DFT results

BiGeSbSe4 (space group R3m, #160), two-dimensional structure, 1-layer-thick film by hybrid DFT (HSE06) → calculated band gap E_g 0.44 eV
Na3O4V (space group I-42m, #121), titanium-for-vanadium substitution (Ti_V), site fraction 1/4 by r²SCAN+D3(BJ)-ATM → total magnetization of the cell 1 μ_B, largest local magnetic moment (spin contribution) 0.219 μ_B
LaB6 (space group Pm-3m) by PW91 (remark: doubtful: it includes the strain energy of another functional's geometry) → E_f -0.56 eV/atom; vs expt.: formation enthalpy = -400.4 kJ/mol (298 K, solution calorimetry in Pt)
C4HfSi2Ti (space group P3m1, #156) by DFT (PBE) → calculated largest gap near E_F 1.016 eV, calculated energy of the lowest unoccupied state relative to the highest occupied state 1.016 eV